DFT results

Task: estimate the r²SCAN+rVV10 result for Zr-substitutional Co in freestanding ML 1T-ZrSe2 (remark: depends on the cell's size; a carrier spreads over the cell; such values missed their lab check).
Answer: (0/-) acceptor level above the valence band 0.16 eV, (0/-) acceptor level below the conduction band 0.68 eV and vacuum-referenced (0/-1) charge transition level -5.83 eV

Task: estimate the DD-PBE0 on HSE06 geometries result for a nearest-neighbor Zr_Al–Mg_Al pair in AlN (charge -1, spin 1/2, about Cs symmetry, nucleus: Al with 4 N at 1.83 to 1.90 Å, 3.13 Å from the atom with the most spin, mean of 2 alike) (remark: the isotropic part lacks core polarization).
Answer: isotropic ²⁷Al HFCC 6.36 MHz and ²⁷Al dipolar hyperfine coupling b (A_∥ = a_iso + 2b) 1.06 MHz

Q: What does r²SCAN+rVV10 give for a gain peak (mostly the C-O stretch of CO bonded to Ni and Rh) in the infrared difference spectrum (after less before, reacting groups only, field normal to the surface, 20 cm-1 line width) of the step Ni(CO)4 → Ni(CO)3* + CO* on clean Rh(111) surface (1.0 nm² cell) (remark: such values missed their lab check in r2SCAN+rVV10; the product may have lower forms)?
A: The ω_harm is 1907 cm^-1.

Task: estimate the r²SCAN+rVV10//rev-vdW-DF2 result for an adlayer of CH3O on Si/Ti-terminated Ti5Si3(0001) (1.44 nm² cell) (remark: not checked against measurements; run without spin, with rev-vdW-DF2's change with spin added; the program warned about an electronic state).
Answer: coverage-dependent average formation energy per adsorbate, θ = 0.7 nm⁻², relative to CH4, H2O and H2 in the gas phase -1.48 eV, coverage-dependent average formation energy per adsorbate, θ = 2.8 nm⁻², relative to CH4, H2O and H2 in the gas phase -1.13 eV, coverage-dependent average formation energy per adsorbate, θ = 3.5 nm⁻², relative to CH4, H2O and H2 in the gas phase -0.94 eV, coverage-dependent average formation energy per adsorbate, θ = 4.2 nm⁻², relative to CH4, H2O and H2 in the gas phase -0.81 eV and coverage-dependent average formation energy per adsorbate, θ = 5.6 nm⁻², relative to CH4, H2O and H2 in the gas phase -0.63 eV

Q: What does HSE06 ΔSCF on r²SCAN geometries give for Ga on Si's site next to O on C's site in 4H-SiC in P63mc (4H polytype, charge -1, on the C site with 4 Si at 1.89 Å and the Si site with 4 C at 1.89 to 1.90 Å, atom: Ga with 3 C at 1.98 to 2.08 Å and 1 O at 2.25 Å, part of the defect) (remark: such values missed their lab check, which had only other elements)?
A: The Ga 2p XPS chemical shift vs. Ga on the Si site (q = -1) is 0.13 eV.

Q: What does harmonic transition-state theory on rev-vdW-DF2 give for N(CH3)2 elimination from surface-bound Mo(N(CH3)2)4, giving adsorbed Mo(N(CH3)2)3 and adsorbed N(CH3)2, on Mo(321) with 13.2 O atoms/nm² preadsorbed (1.67 nm² cell) (remark: this method missed its lab check on clean surfaces' barriers; the layer has a lower arrangement that the search missed)?
A: The log10 of the forward rate constant in s⁻¹ at 200 °C is 12.6, the log10 of the forward rate constant in s⁻¹ at 300 °C is 12.6, the log10 of the forward rate constant in s⁻¹ at 400 °C is 12.6 and the decadic logarithm of the reactive sticking coefficient at 300 °C in the absence of blocking by the layer is 0.0.

Task: estimate the DD-PBE0 on HSE06 geometries result for a nearest-neighbor v_N–O_N pair in GaN (charge +1, spin 1/2, about Cs symmetry, nucleus: N with 4 Ga at 1.94 Å, 4.83 Å from the atom with the most spin, mean of 2 alike).
Answer: isotropic ¹⁴N hfcc 16.2 MHz, ¹⁴N dipolar HFCC A_dip (A∥ = A_iso + 2A_dip) 1.89 MHz, ¹⁴N quadrupole coupling constant e²qQ/h 0.37 MHz and net spin within the atom's Voronoi cell 0.041 electrons

Q: What does r²SCAN ΔSCF on HSE06 geometries give for a Ga atom (bonded to 1 H at 1.57 Å and 3 O at 1.88 to 1.93 Å; bonded to the added H; 0.2 Å into the β-Ga2O3 from the interface) at interstitial H (charge -1; 1.1 Å into the amorphous Al2O3 from the interface) in a stack of amorphous Al2O3 on (-201) β-Ga2O3 (remark: atoms' shifts narrowly missed their lab check; one small model of the interface; the glass has partly ordered)?
A: The Ga 2p chemical shift relative to the same atom in the absence of the defect is -1.19 eV.

Task: estimate the GGA-PBEsol result for Ga2SSe2 quintuple layer of α-In2Se3 type (Se-Ga-Se-Ga-S from the top) (the polar form is the one with its fourfold metal below, in a form with sixfold metals and the middle anion centred (AbCaB), on its own relaxed lattice) (remark: not checked against measurements).
Answer: ΔE relative to the polar phase 242.92 meV per 5-atom cell

Q: What does r²SCAN+rVV10 give for a free-standing (001) film of 6 cation layers cut from polar orthorhombic (Pca21) ZrO2 (polar axis c, 1×2 cell, with 2 × (OH⁻ added on the positive face and H⁺ added on the negative face), doped with 1 Be for Zr and 1 O vacancy per 53 Å² cell, dopants in the outermost cation layer at the polarization's positive face) (remark: not checked against measurements; includes a lasting rearrangement of the host)?
A: The average bond-vector distortion on doping, cation layer 1 counted from the P⁺ face is 0.88 Å, the average bond-vector distortion on doping, cation layer 2 counted from the P⁺ face is 0.13 Å, the average bond-vector distortion on doping, cation layer 3 counted from the P⁺ face is 0.05 Å, the average bond-vector distortion on doping, cation layer 4 counted from the P⁺ face is 0.02 Å, the average bond-vector distortion on doping, cation layer 5 counted from the P⁺ face is 0.01 Å and the average bond-vector distortion on doping, cation layer 6 counted from the P⁺ face is 0.01 Å.

Q: What does PBEsol ΔSCF on r²SCAN+rVV10 geometries give for a surface Si atom (bonded to 3 N, and to Cl of the adsorbate; 0.4 Å above the adsorbate-free surface's top heavy atom; Si-N 1.69 to 1.76 Å, Si-adsorbate Cl 2.04 Å; one of 2 alike) beside reacted ZrCl4 (split into Cl2Zr (on N and Si) and 2 × Cl (on Si)) on bare β-Si3N4(10-10) (coverage 0.76 per nm²) (remark: its lab check passed, but had no case like this; other products may be lower)?
A: The Si 2p3/2 BE (vs. E_vac of the adsorbate-free surface, one-point calibration to experiment) is 107.83 eV and the Si 2p3/2 CLS relative to the substrate component is 0.56 eV.

Q: What does r²SCAN+rVV10 give for an O atom (in O4Ru; bonded to Ru, and to Ge of the surface; one of 2 alike) of reacted RuO4 (inserted into a surface bond) on chlorine-passivated Ge(100)-2×1 surface with a single Cl on every dimer atom (coverage 0.78 per nm²) (remark: other products may be lower)?
A: The d(O–Ru) is 1.90 Å, the d(O–Ge_surf) is 1.81 Å and the height z (z = 0 at the top heavy atom of the adsorbate-free surface) is -0.8 Å.

Task: estimate the GGA-PBEsol result for interfacial N in the Cu(111)/TaN(111) coincidence cell (rocksalt TaN terminated by Ta) (one solute atom per 0.72 nm², matched at 13:9 surface cells, rotated by 13.9°, TaN strained by -2.3% and -2.3%) (remark: the same calculation in r2SCAN missed its lab check; an idealized interface, with no sites tried inside the TaN; the partner has distorted; the conductor would break within itself first).
Answer: solute-induced change in the work of separation per solute atom in the Rice-Wang model, solute on the Cu side after fracture (negative = embrittling) 2.06 eV

Q: What does r²SCAN+rVV10 give for a surface Y atom (bonded to 5 O, and to Cl of the adsorbate; 1.5 Å below the adsorbate-free surface's top heavy atom; one of 3 alike) beside the adsorbed product of the step O-H* + TiCl4 → O-TiCl3* + HCl on bixbyite (Ia-3) Y2O3 with a hydroxylated (111) face carrying bridging OH at an areal density of 3.1 nm⁻² (coverage 0.52 per nm²) (remark: the product may have lower forms)?
A: The d_min(Y–O) is 2.24 Å, the d_max(Y–O) is 2.30 Å and the bond length between surface Y and adsorbate Cl is 3.11 Å.

Q: What does ωB97M-V/SMD//B3LYP-D4 give for the intermediate in the aqueous oxidation of the Si-Si bond of SiH(OH)-Si on an edge of a ten-atom cage cut from silicon and capped with H, as on a (100) face (a cluster model of silicon) by ClO⁻ (3 further explicit waters, etchant at 1 mol/L, multistep oxidation; at this point: adduct)?
A: The Si–Si(leaving group) Wiberg bond index is 0.89, the net atomic charge of the silicon centre from intrinsic atomic orbitals is 0.76 e and the charge of the departing Si atom in the intrinsic atomic orbital basis is -0.01 e.

Task: estimate the HSE result for the point defect Ca_In in bixbyite In2O3 (on the In site with 6 O neighbours at a mean 2.18 Å, net spin 1 μB at charge 0 and 0 μB at charge -1) (remark: the same atoms are lower as another defect; such energies were too low in their lab check).
Answer: vertical transition energy for radiative electron capture, initial charge state 0 0.77 eV

Q: What does PBEsol on HSE06 geometries give for Ti on Ge's site in alpha-quartz GeO2 in P3121 (charge +1, spin 1/2, about C1 symmetry, nucleus: Ge with 4 O at 1.73 to 1.76 Å, 4.36 Å from the atom with the most spin) (remark: a lower, rearranged state exists)?
A: The ⁷³Ge quadrupolar coupling constant is -13.6 MHz and the net spin within the atom's Voronoi cell is -0.001 electrons.

Q: What does r²SCAN+rVV10 give for vacancy-compensated antipolar Pbca-Hf0.5Zr0.5O2 (6.25 cation% Al, 6.25 cation% Gd, 3.12% of O sites vacant) (stress-free, one quasi-random Hf14Zr14Al2Gd2O62 cell)?
A: The Gd effective coordination number is 6.4, the average bond length l_av of Gd is 2.308 Å, the O effective coordination number is 3.3 and the average bond length l_av of O is 2.120 Å.

Q: What does HSE06 on r²SCAN geometries give for a Ga atom (bonded to 4 O; 3.56 Å from the defect) at interstitial H (charge +1; as a hydroxyl; nearest metals Ga at 2.4 Å, Ga at 2.5 Å, Ga at 2.6 Å, Ga at 2.8 Å and Ga at 3.1 Å) in amorphous oxide of In and Ga in the atomic ratio 1:5 (remark: such values missed their lab check; a learned potential made the glass; includes a lasting rearrangement of the glass)?
A: The quadrupole interaction constant C_Q of the ⁷¹Ga nucleus is 15.7 MHz.

Q: What does DD-PBE0 on HSE06 geometries give for O on As's site next to Si on As's site in zinc-blende GaAs in F-43m (charge -1, spin 1/2, about C1 symmetry, nucleus: Ga with 4 As at 2.44 to 2.46 Å, 4.03 Å from the atom with the most spin) (remark: this charge is never the stable one)?
A: The net spin within the atom's Voronoi cell is 0.025 electrons.

Task: estimate the r²SCAN+rVV10//rev-vdW-DF2 result for CHN(CH)CH2CH2N(a) → CHN(CH)CH2CHN(a) + H(a) on CoSi2(110)-Co/Si (remark: not checked against measurements).
Answer: ΔE_rxn (species adsorbed separately) 0.83 eV

Q: What does DD-PBE0 on HSE06 geometries give for a nearest-neighbor Cu_i–Sc_Hf pair in monoclinic HfO2 (charge -1, spin 1/2, about C1 symmetry, nucleus: Hf with 7 O at 2.03 to 2.28 Å, 4.35 Å from the atom with the most spin) (remark: hardly checked against measurements for such a metal; this charge is never the stable one; the orbital term is left out, and may be large; the isotropic part lacks core polarization)?
A: The ¹⁷⁷Hf Fermi contact hyperfine interaction is 42.7 MHz and the ¹⁷⁷Hf dipolar HFC A_dip (A∥ = A_iso + 2A_dip) is 1.21 MHz.

Q: What does r²SCAN give for a nearest-neighbor H_i–Nb_W pair in 2H-WSe2 (2H polytype, at the measured lattice, charge 0, C2v symmetry, local vibrational mode: the highest of 4)?
A: The H→D isotope shift of the defect's harmonic vibrational frequency is -408.3 cm^-1 and the harmonic H/D frequency ratio with the defect's H replaced by D is 1.411.

Task: estimate the r²SCAN result for an O atom (neighbours Ga at 1.85 Å (which has 3 O), Ga at 1.89 Å (4 O), Ga at 1.90 Å (5 O); 2.15 Å from the defect) at an O vacancy holding one H (charge +1; as H on metal; the missing O was bonded to 3 Ga; nearest metals Ga at 1.7 Å, Ga at 1.9 Å, Ga at 2.4 Å, Ga at 3.6 Å and Ga at 3.8 Å) in amorphous indium gallium zinc oxide with an atomic ratio of In:Ga:Zn = 1:4:1 (remark: not checked against measurements; a learned potential made the glass; without the cell's charged background, about 0.2 eV higher per unit of positive charge; with the core hole its sign may differ).
Answer: initial-state O 1s core-level shift (CLS) from the mean O binding energy in the defect-free film 0.48 eV and initial-state contribution to the O 1s binding energy shift, referenced to the same atom with no defect present 0.72 eV

Task: estimate the r²SCAN result for a nearest-neighbor v_Ga–Si_In pair in CuAu-I ordered In0.5Ga0.5As (In and Ga in alternate (001) planes (the real alloy is mostly random), charge -2).
Answer: q_Bader(As) for one atom 1.2 Å from the defect center -0.61 e, q_Bader(As) for one atom 3.0 Å from the defect center -0.52 e, q_Bader(As) for one atom 3.1 Å from the defect center -0.75 e, Bader charge of one As atom 3.2 Å from the defect center (lower value of the 2 types at that distance) -0.75 e, As QTAIM charge (single atom, 3.2 Å from the defect centre, higher-valued of 2 site types there) -0.53 e and q_Bader(In) for one atom 3.4 Å from the defect center 0.69 e

Task: estimate the HISS result for H at an interstitial site near the interface between the MoS2 monolayer and its amorphous Al2O3 overlayer (2.4 Å into the amorphous Al2O3 from interface 1, bonded to 1 O at charge +1, bonded to 1 H at charge -1) (remark: one site in one model; the defect moves or rebonds away from this site; its depth differs with its charge; the same calculation in HSE06 missed its lab check).
Answer: effective correlation energy U_eff at charge state 0 -3.29 eV

Q: What does PBEsol at r²SCAN's lattice give for a nearest-neighbor H_i–Hf_Al pair in rhombohedral AlLaO3 (charge 0, C1 symmetry, local vibrational mode: the 2nd highest of 3 found about its light atoms)?
A: The harmonic vibrational wavenumber is 1435 cm^-1.

Task: estimate the HISS result for a nearest-neighbor Li_i–Zr_Si pair in α-quartz SiO2 (net spin 1 μB at charge 0 and 0 μB at charge -1).
Answer: mass-weighted atomic displacement between the relaxed 0 and -1 charge states 10.84 amu^½ Å and largest shift in atomic position between the relaxed 0 and -1 charge states 1.63 Å

Task: estimate the LAK with a full core hole on r²SCAN geometries result for an O atom (of a hydroxyl; neighbours In at 2.16 Å (which has 6 O), In at 2.17 Å (5 O), In at 2.33 Å (5 O); H at 0.990 Å; 0.99 Å from the defect) at interstitial H (charge +1; as a hydroxyl; nearest metals In at 2.6 Å, In at 2.6 Å, In at 2.7 Å, Zn at 2.8 Å and Zn at 2.9 Å) in amorphous oxide of In and Zn in the atomic ratio 2:1 (1 eV broadening, energy scale calibrated to ZnO's measured peak) (remark: not checked against measurements; a learned potential made the glass).
Answer: O K-edge peak absorption cross section (single peak) 1.46 Mb

Task: estimate the r²SCAN-D4/SMD//B3LYP-D4 result for aqueous-phase Si-N cleavage by HF + H3PO4 in Si(OH)2F-NHSiH3 (SiN cluster model) (3 further explicit waters, etchant at 1 mol/L, its parts already together, associative path) (remark: this method missed its lab check).
Answer: G(INT3, adduct) − G(separated reactants) at 25 °C -21.2 kJ/mol, relative Gibbs energy of TS4 (Si-N bond breaking, 25 °C, separated reactants set to zero) -10.5 kJ/mol and Gibbs free energy change from the separated reactants to the product complex at 25 °C -55.9 kJ/mol

Task: estimate the RPBE result for diffusion of the Cu vacancy along the coincidence interface of Al-terminated θ-CuAl2(001) with Ti(0001) (matched at 3:15 surface cells, rotated by 15°, Ti strained by 0.1% and -3.6%) (remark: the same calculation in r2SCAN missed its lab check; an idealized interface; metastable, as the host can rebuild around the defect; not relaxed in its magnetic state; the interface was relaxed in a higher electronic state).
Answer: migration energy barrier in the [010] direction 1.40 eV, migration energy barrier in the [-100] direction 1.40 eV, migration barrier along the easiest direction, referenced to bulk 0.74 eV and migration barrier in the easiest direction minus the bulk's, plus the segregation energy 0.43 eV

Task: estimate the r²SCAN ΔSCF on r²SCAN+rVV10 geometries result for a surface Pt atom (bonded to 9 Pt, and to O of the adsorbate; 0.1 Å above the adsorbate-free surface's top heavy atom) beside intact adsorbed acetic acid on clean Pt(111) surface (coverage 0.94 per nm²).
Answer: Pt 4f7/2 binding energy (referenced to the Fermi level, calibrated to one measured line) 71.10 eV, Pt 4f7/2 CLS relative to the substrate component 0.04 eV, Pt 4f7/2 initial-state shift vs. the substrate line 0.05 eV and ΔBE_final(Pt 4f7/2) vs. substrate peak -0.01 eV